First-principles data

Compound & Space group & Case & Method & Surface energy σ [J/m²] \\
\hline
zinc-blende InSb & F-43m & (110) surface, ending in InSb over InSb & r²SCAN+rVV10 & 0.55 \\
CoAs2O6 & P-31m & (0001) face, half a plane of Co termination above 3 O & r²SCAN+U & 0.91 \\
K2MoO4 & C2/m & (001) face, O termination above O and K & r²SCAN & 0.25 \\
TlTaS3 & Pnma & (100) face, Tl (out of TlS) termination above S, half a plane of S, Ta, TlS, S (out of TlS) and Ta & r²SCAN & 0.27 \\
tetragonal rutile SnO2 & - & (100) face, O termination above Sn & r²SCAN & 1.46 \\
Yb2Zn3Ge3 & C2/m & (001) surface, ending in Yb over Zn & r²SCAN & 1.04 \\
CaCu2S2 & P-3m1 & (10-11) face, Cu termination above S & r²SCAN & 0.37 \\
Sn5TeSe4 & C2/m & (31-2) surface, ending in Sn5TeSe4 over Sn5TeSe4 & r²SCAN+rVV10 & 0.32 \\
NdGa2 & P6/mmm & (10-11) face, Ga termination above Nd & r²SCAN & 1.10 \\
SrCu2Ga5 & Immm & (103) face, Cu termination above 2 Ga & r²SCAN & 0.73 \\
BaB2S4 & R-3c & (0001) face, Ba termination above 3 S & r²SCAN+rVV10 & 0.30 \\
BaAg2CuV2O8 & P-1 & (001) surface, ending in half a plane of Cu over O, O, Ag, O, V, O and Ba & r²SCAN & 0.67 \\